Relaxed structures from a DFT study of SiCl4 adsorbed on Ni/Si-terminated NiSi(111) precovered with 1.7 CH2CHCH2 per nm²

They can include metastable forms and reference structures, such as a clean host or a free molecule. Learned potentials proposed many of the starting structures, and made any amorphous part.

A slab (C6Cl4H10Ni42Si49), relaxed in rev-vdW-DF2 with the first 51 atoms held:
111
Lattice="12.2077 0 0 -3.6401 9.4845 0 0 0 27.5" pbc="T T F"
Si 10.925 0.632 6
Si 5.643 3.794 6
Si 0.36 6.955 6
Ni 10.224 2.833 6.214
Ni 4.942 5.995 6.214
Ni -0.341 9.156 6.214
Si 5.426 0.475 6.349
Si 0.144 3.637 6.349
Si 7.069 6.798 6.349
Si 1.746 1.488 6.425
Si 8.671 4.65 6.425
Si 3.389 7.811 6.425
Ni 3.874 2.291 6.56
Ni -1.409 5.453 6.56
Ni 5.516 8.614 6.56
Si 8.455 1.331 6.774
Si 3.172 4.492 6.774
Si -2.11 7.654 6.774
Ni 6.365 2.25 7.511
Ni 1.083 5.412 7.511
Ni 8.008 8.573 7.511
Ni -0.119 1.743 7.78
Ni 6.806 4.905 7.78
Ni 1.523 8.066 7.78
Si 9.998 2.662 8.517
Si 4.716 5.824 8.517
Si -0.567 8.985 8.517
Ni 2.372 1.702 8.731
Ni 9.297 4.863 8.731
Ni 4.015 8.025 8.731
Si 6.102 0.357 8.942
Si 4.499 2.505 8.866
Si 0.82 3.518 8.942
Si -0.783 5.667 8.866
Si 7.745 6.68 8.942
Si 6.142 8.828 8.866
Ni 8.229 1.16 9.077
Ni 2.947 4.321 9.077
Ni -2.336 7.483 9.077
Si 0.603 0.2 9.291
Si 7.528 3.361 9.291
Si 2.246 6.522 9.291
Ni 10.721 1.119 10.028
Ni 5.438 4.28 10.028
Ni 0.156 7.441 10.028
Ni 4.236 0.612 10.296
Ni -1.046 3.773 10.296
Ni 5.879 6.934 10.296
Si 2.147 1.531 11.033
Si 9.072 4.692 11.033
Si 3.789 7.854 11.033
Ni 6.723 0.563 11.237
Ni 1.439 3.743 11.231
Ni 8.372 6.903 11.267
Si 8.854 1.337 11.43
Si 3.569 4.501 11.424
Si -1.687 7.662 11.429
Si 6.818 8.707 11.425
Si 5.191 2.373 11.472
Si -0.084 5.536 11.497
Ni 0.397 0.003 11.577
Ni 7.345 3.176 11.572
Ni 2.045 6.342 11.596
Si -0.266 2.234 11.729
Si 6.633 5.396 11.714
Si 1.316 8.556 11.773
Ni 9.781 3.083 12.584
Ni 4.44 6.255 12.597
Ni -0.801 9.464 12.553
Ni 3.31 2.625 12.85
Ni -1.985 5.742 12.839
Ni 4.947 8.911 12.819
Si 6.582 0.228 13.631
Si 1.283 3.478 13.646
Ni 7.4 8.737 13.635
Ni 5.89 2.521 13.678
Ni 0.508 5.707 13.732
Si 8.162 6.519 13.652
Ni 6.389 5.04 13.842
Ni -0.392 1.791 13.863
Si 9.648 1.087 14.032
Si 8.008 3.549 14.035
Si 2.642 6.721 14.047
Si -1.066 7.513 14.026
Ni 1.057 8.282 13.952
Si -2.699 9.424 13.956
Si 4.31 4.249 14.108
Si 4.27 1.002 14.15
Si -1.094 4.063 14.24
Si 5.74 7.252 14.258
C 9.04 1.669 15.775
C 8.87 3.197 15.765
C 3.687 4.856 15.835
C 3.509 6.38 15.783
C 10.198 3.957 15.93
C 4.824 7.161 15.947
H 8.087 1.175 16.018
H 2.736 4.362 16.085
H 10.011 5 16.238
H 4.616 8.201 16.251
H 9.79 1.348 16.523
H 8.159 3.517 16.548
H 2.784 6.713 16.547
H 4.435 4.558 16.592
H 10.83 3.487 16.704
H 5.46 6.708 16.727
Cl 2.271 1.416 17.078
Cl 5.535 1.737 17.706
Cl 0.447 8.228 17.878
Si 3.83 0.735 18.207
Cl 3.419 1.057 20.176

A slab (C6Cl4H10Ni42Si49), relaxed in rev-vdW-DF2 with the first 51 atoms held:
111
Lattice="12.2077 0 0 -3.6401 9.4845 0 0 0 27.5" pbc="T T F"
Si 10.925 0.632 6
Si 5.643 3.794 6
Si 0.36 6.955 6
Ni 10.224 2.833 6.214
Ni 4.942 5.995 6.214
Ni -0.341 9.156 6.214
Si 5.426 0.475 6.349
Si 0.144 3.637 6.349
Si 7.069 6.798 6.349
Si 1.746 1.488 6.425
Si 8.671 4.65 6.425
Si 3.389 7.811 6.425
Ni 3.874 2.291 6.56
Ni -1.409 5.453 6.56
Ni 5.516 8.614 6.56
Si 8.455 1.331 6.774
Si 3.172 4.492 6.774
Si -2.11 7.654 6.774
Ni 6.365 2.25 7.511
Ni 1.083 5.412 7.511
Ni 8.008 8.573 7.511
Ni -0.119 1.743 7.78
Ni 6.806 4.905 7.78
Ni 1.523 8.066 7.78
Si 9.998 2.662 8.517
Si 4.716 5.824 8.517
Si -0.567 8.985 8.517
Ni 2.372 1.702 8.731
Ni 9.297 4.863 8.731
Ni 4.015 8.025 8.731
Si 6.102 0.357 8.942
Si 4.499 2.505 8.866
Si 0.82 3.518 8.942
Si -0.783 5.667 8.866
Si 7.745 6.68 8.942
Si 6.142 8.828 8.866
Ni 8.229 1.16 9.077
Ni 2.947 4.321 9.077
Ni -2.336 7.483 9.077
Si 0.603 0.2 9.291
Si 7.528 3.361 9.291
Si 2.246 6.522 9.291
Ni 10.721 1.119 10.028
Ni 5.438 4.28 10.028
Ni 0.156 7.441 10.028
Ni 4.236 0.612 10.296
Ni -1.046 3.773 10.296
Ni 5.879 6.934 10.296
Si 2.147 1.531 11.033
Si 9.072 4.692 11.033
Si 3.789 7.854 11.033
Ni 6.722 0.581 11.231
Ni 8.365 6.886 11.237
Ni 1.447 3.742 11.267
Si 8.851 1.339 11.424
Si 3.596 4.5 11.429
Si -0.107 5.545 11.425
Si -1.711 7.66 11.43
Si 5.199 2.374 11.497
Si 6.834 8.696 11.472
Ni 0.42 0.015 11.572
Ni 7.327 3.18 11.596
Ni 2.04 6.326 11.577
Si -0.292 2.235 11.714
Si 1.376 8.557 11.728
Si 6.599 5.395 11.773
Ni 9.723 3.094 12.597
Ni 4.482 6.303 12.553
Ni -0.784 9.406 12.584
Ni 3.297 2.58 12.839
Ni -1.979 5.75 12.819
Ni 4.952 8.948 12.85
Si 6.565 0.316 13.646
Ni 0.475 5.575 13.635
Si 8.224 6.551 13.632
Ni 5.79 2.546 13.732
Si 1.237 3.358 13.652
Ni 7.533 8.844 13.678
Ni -0.536 1.879 13.842
Ni 1.25 8.114 13.863
Si 1.083 0.388 14.035
Si 7.924 3.559 14.047
Si 4.217 4.352 14.027
Ni 6.34 5.121 13.953
Si 2.584 6.263 13.956
Si -0.917 7.41 14.032
Si 9.592 1.087 14.108
Si 4.189 0.902 14.24
Si 5.913 7.325 14.15
Si -1.185 4.09 14.257
C 1.946 0.035 15.764
C 8.97 1.695 15.835
C 8.792 3.22 15.782
C -1.525 7.992 15.775
C 3.273 0.795 15.93
C 10.107 4 15.946
H -2.478 7.498 16.019
H 8.019 1.201 16.085
H 3.087 1.838 16.238
H 9.899 5.04 16.251
H 1.234 0.356 16.548
H 8.067 3.552 16.547
H -0.774 7.671 16.523
H 9.718 1.397 16.592
H 3.905 0.324 16.704
H 10.743 3.547 16.727
Cl 3.918 7.744 17.077
Cl 7.18 8.081 17.708
Cl 5.746 5.081 17.882
Si 5.479 7.072 18.208
Cl 5.064 7.395 20.176

A slab (C6Cl4H10Ni42Si49), relaxed in rev-vdW-DF2 with the first 51 atoms held:
111
Lattice="12.2077 0 0 -3.6401 9.4845 0 0 0 27.5" pbc="T T F"
Si 10.925 0.632 6
Si 5.643 3.794 6
Si 0.36 6.955 6
Ni 10.224 2.833 6.214
Ni 4.942 5.995 6.214
Ni -0.341 9.156 6.214
Si 5.426 0.475 6.349
Si 0.144 3.637 6.349
Si 7.069 6.798 6.349
Si 1.746 1.488 6.425
Si 8.671 4.65 6.425
Si 3.389 7.811 6.425
Ni 3.874 2.291 6.56
Ni -1.409 5.453 6.56
Ni 5.516 8.614 6.56
Si 8.455 1.331 6.774
Si 3.172 4.492 6.774
Si -2.11 7.654 6.774
Ni 6.365 2.25 7.511
Ni 1.083 5.412 7.511
Ni 8.008 8.573 7.511
Ni -0.119 1.743 7.78
Ni 6.806 4.905 7.78
Ni 1.523 8.066 7.78
Si 9.998 2.662 8.517
Si 4.716 5.824 8.517
Si -0.567 8.985 8.517
Ni 2.372 1.702 8.731
Ni 9.297 4.863 8.731
Ni 4.015 8.025 8.731
Si 6.102 0.357 8.942
Si 4.499 2.505 8.866
Si 0.82 3.518 8.942
Si -0.783 5.667 8.866
Si 7.745 6.68 8.942
Si 6.142 8.828 8.866
Ni 8.229 1.16 9.077
Ni 2.947 4.321 9.077
Ni -2.336 7.483 9.077
Si 0.603 0.2 9.291
Si 7.528 3.361 9.291
Si 2.246 6.522 9.291
Ni 10.721 1.119 10.028
Ni 5.438 4.28 10.028
Ni 0.156 7.441 10.028
Ni 4.236 0.612 10.296
Ni -1.046 3.773 10.296
Ni 5.879 6.934 10.296
Si 2.147 1.531 11.033
Si 9.072 4.692 11.033
Si 3.789 7.854 11.033
Ni 6.722 0.581 11.232
Ni 8.367 6.885 11.232
Ni 1.446 3.743 11.265
Si 8.851 1.336 11.428
Si 3.595 4.503 11.427
Si -0.11 5.546 11.424
Si -1.711 7.661 11.43
Si 5.198 2.374 11.495
Si 6.833 8.692 11.481
Ni 0.418 0.015 11.574
Ni 7.328 3.181 11.595
Ni 2.039 6.325 11.573
Si -0.292 2.235 11.714
Si 1.375 8.557 11.729
Si 6.598 5.396 11.774
Ni 9.721 3.094 12.598
Ni 4.487 6.306 12.552
Ni -0.786 9.407 12.585
Ni 3.297 2.582 12.839
Ni -1.983 5.752 12.82
Ni 4.953 8.942 12.86
Si 6.561 0.315 13.646
Si 1.236 3.359 13.649
Ni 0.473 5.578 13.631
Si 8.217 6.558 13.626
Ni 5.791 2.547 13.729
Ni 7.528 8.845 13.689
Ni -0.536 1.88 13.842
Si 2.584 6.271 13.94
Ni 1.243 8.117 13.862
Si 1.081 0.387 14.039
Si 7.923 3.563 14.049
Si 4.217 4.357 14.014
Ni 6.34 5.125 13.952
Si -0.922 7.409 14.035
Si 9.591 1.089 14.107
Si 4.187 0.906 14.241
Si 5.906 7.327 14.195
Si -1.186 4.092 14.256
C 1.947 0.038 15.767
C 8.965 1.693 15.833
C 8.79 3.218 15.784
C -1.525 7.994 15.78
C 3.274 0.797 15.931
C 10.109 3.995 15.948
H -2.479 7.503 16.028
H 8.012 1.2 16.078
H 3.087 1.839 16.242
H 9.905 5.034 16.259
H -0.772 7.674 16.525
H 1.236 0.359 16.55
H 9.712 1.391 16.591
H 8.067 3.553 16.55
H 3.908 0.327 16.704
H 10.744 3.535 16.726
Cl 3.592 7.185 17.321
Cl 1.612 4.502 17.375
Cl 4.889 4.152 17.804
Si 3.287 5.354 18.167
Cl 3.042 5.578 20.177

A slab (C6Cl4H10Ni42Si49), relaxed in rev-vdW-DF2 with the first 51 atoms held:
111
Lattice="12.2077 0 0 -3.6401 9.4845 0 0 0 27.5" pbc="T T F"
Si 10.925 0.632 6
Si 5.643 3.794 6
Si 0.36 6.955 6
Ni 10.224 2.833 6.214
Ni 4.942 5.995 6.214
Ni -0.341 9.156 6.214
Si 5.426 0.475 6.349
Si 0.144 3.637 6.349
Si 7.069 6.798 6.349
Si 1.746 1.488 6.425
Si 8.671 4.65 6.425
Si 3.389 7.811 6.425
Ni 3.874 2.291 6.56
Ni -1.409 5.453 6.56
Ni 5.516 8.614 6.56
Si 8.455 1.331 6.774
Si 3.172 4.492 6.774
Si -2.11 7.654 6.774
Ni 6.365 2.25 7.511
Ni 1.083 5.412 7.511
Ni 8.008 8.573 7.511
Ni -0.119 1.743 7.78
Ni 6.806 4.905 7.78
Ni 1.523 8.066 7.78
Si 9.998 2.662 8.517
Si 4.716 5.824 8.517
Si -0.567 8.985 8.517
Ni 2.372 1.702 8.731
Ni 9.297 4.863 8.731
Ni 4.015 8.025 8.731
Si 6.102 0.357 8.942
Si 4.499 2.505 8.866
Si 0.82 3.518 8.942
Si -0.783 5.667 8.866
Si 7.745 6.68 8.942
Si 6.142 8.828 8.866
Ni 8.229 1.16 9.077
Ni 2.947 4.321 9.077
Ni -2.336 7.483 9.077
Si 0.603 0.2 9.291
Si 7.528 3.361 9.291
Si 2.246 6.522 9.291
Ni 10.721 1.119 10.028
Ni 5.438 4.28 10.028
Ni 0.156 7.441 10.028
Ni 4.236 0.612 10.296
Ni -1.046 3.773 10.296
Ni 5.879 6.934 10.296
Si 2.147 1.531 11.033
Si 9.072 4.692 11.033
Si 3.789 7.854 11.033
Ni 6.722 0.581 11.23
Ni 8.365 6.884 11.231
Ni 1.448 3.742 11.263
Si 8.851 1.339 11.426
Si 3.596 4.504 11.427
Si -0.107 5.546 11.426
Si -1.713 7.66 11.428
Si 5.2 2.374 11.5
Si 6.831 8.691 11.479
Ni 0.417 0.014 11.572
Ni 7.327 3.183 11.597
Ni 2.041 6.327 11.578
Si -0.289 2.235 11.71
Si 1.376 8.558 11.729
Si 6.594 5.397 11.779
Ni 9.724 3.097 12.593
Ni 4.485 6.305 12.552
Ni -0.787 9.406 12.581
Ni 3.298 2.585 12.838
Ni -1.984 5.753 12.818
Ni 4.95 8.944 12.857
Si 6.558 0.321 13.642
Si 1.24 3.364 13.648
Ni 0.48 5.583 13.632
Si 8.211 6.563 13.623
Ni 5.789 2.552 13.737
Ni 7.518 8.845 13.683
Ni -0.533 1.885 13.836
Ni 1.241 8.121 13.863
Si 1.068 0.376 14.024
Si 7.929 3.578 14.047
Si 4.215 4.36 14.027
Ni 6.336 5.13 13.96
Si 2.59 6.28 13.959
Si -0.923 7.408 14.033
Si 9.593 1.097 14.094
Si 4.177 0.906 14.243
Si -1.177 4.097 14.25
Si 5.893 7.331 14.208
C 1.922 0.031 15.753
C 8.975 1.706 15.817
C 8.806 3.23 15.776
C -1.537 7.988 15.774
C 3.241 0.797 15.923
C 10.125 4.001 15.941
H 8.017 1.217 16.047
H -2.488 7.49 16.018
H 3.05 1.839 16.233
H 9.926 5.04 16.255
H 1.204 0.349 16.531
H 8.086 3.562 16.544
H -0.785 7.679 16.523
H 9.712 1.393 16.58
H 3.865 0.325 16.7
H 10.762 3.538 16.715
Cl 2.851 8.635 17.364
Cl 5.829 2.383 17.867
Si 6.401 0.641 18.756
Cl 8.234 0.89 19.608
Cl 5.036 0.139 20.182

A slab (C6H10Ni42Si48), relaxed in rev-vdW-DF2 with the first 51 atoms held:
106
Lattice="12.2077 0 0 -3.6401 9.4845 0 0 0 27.5" pbc="T T F"
Si 10.925 0.632 6
Si 5.643 3.794 6
Si 0.36 6.955 6
Ni 10.224 2.833 6.214
Ni 4.942 5.995 6.214
Ni -0.341 9.156 6.214
Si 5.426 0.475 6.349
Si 0.144 3.637 6.349
Si 7.069 6.798 6.349
Si 1.746 1.488 6.425
Si 8.671 4.65 6.425
Si 3.389 7.811 6.425
Ni 3.874 2.291 6.56
Ni -1.409 5.453 6.56
Ni 5.516 8.614 6.56
Si 8.455 1.331 6.774
Si 3.172 4.492 6.774
Si -2.11 7.654 6.774
Ni 6.365 2.25 7.511
Ni 1.083 5.412 7.511
Ni 8.008 8.573 7.511
Ni -0.119 1.743 7.78
Ni 6.806 4.905 7.78
Ni 1.523 8.066 7.78
Si 9.998 2.662 8.517
Si 4.716 5.824 8.517
Si -0.567 8.985 8.517
Ni 2.372 1.702 8.731
Ni 9.297 4.863 8.731
Ni 4.015 8.025 8.731
Si 6.102 0.357 8.942
Si 4.499 2.505 8.866
Si 0.82 3.518 8.942
Si -0.783 5.667 8.866
Si 7.745 6.68 8.942
Si 6.142 8.828 8.866
Ni 8.229 1.16 9.077
Ni 2.947 4.321 9.077
Ni -2.336 7.483 9.077
Si 0.603 0.2 9.291
Si 7.528 3.361 9.291
Si 2.246 6.522 9.291
Ni 10.721 1.119 10.028
Ni 5.438 4.28 10.028
Ni 0.156 7.441 10.028
Ni 4.236 0.612 10.296
Ni -1.046 3.773 10.296
Ni 5.879 6.934 10.296
Si 2.147 1.531 11.033
Si 9.072 4.692 11.033
Si 3.789 7.854 11.033
Ni 6.724 0.561 11.233
Ni 1.44 3.742 11.229
Ni 8.372 6.903 11.265
Si 8.854 1.337 11.429
Si 3.569 4.499 11.425
Si -1.688 7.665 11.426
Si 6.818 8.707 11.427
Si 5.191 2.369 11.479
Si -0.084 5.536 11.496
Ni 0.398 0.004 11.579
Ni 7.344 3.176 11.572
Ni 2.045 6.342 11.595
Si -0.266 2.234 11.728
Si 6.634 5.396 11.712
Si 1.314 8.557 11.777
Ni 9.78 3.084 12.582
Ni 4.44 6.256 12.595
Ni -0.797 9.465 12.551
Ni -1.985 5.745 12.837
Ni 4.943 8.913 12.819
Ni 3.31 2.619 12.854
Si 6.573 0.235 13.625
Si 1.28 3.48 13.643
Si 8.162 6.522 13.649
Ni 7.401 8.74 13.636
Ni 5.885 2.522 13.685
Ni 0.507 5.711 13.73
Ni 6.389 5.043 13.839
Ni -0.395 1.794 13.862
Si 9.645 1.088 14.031
Si 8.006 3.55 14.032
Si 2.641 6.726 14.045
Si -1.066 7.519 14.022
Ni 1.056 8.287 13.956
Si -2.695 9.433 13.961
Si 4.309 4.25 14.101
Si 4.259 1.006 14.195
Si -1.095 4.066 14.237
Si 5.74 7.254 14.255
C 9.038 1.673 15.773
C 8.87 3.201 15.76
C 3.685 4.853 15.826
C 3.509 6.378 15.779
C 10.196 3.961 15.925
C 4.826 7.156 15.944
H 8.082 1.183 16.018
H 2.734 4.357 16.073
H 10.01 5.004 16.233
H 4.621 8.194 16.254
H 9.787 1.352 16.52
H 8.157 3.521 16.542
H 2.782 6.71 16.543
H 4.433 4.552 16.582
H 10.829 3.492 16.7
H 5.464 6.698 16.72
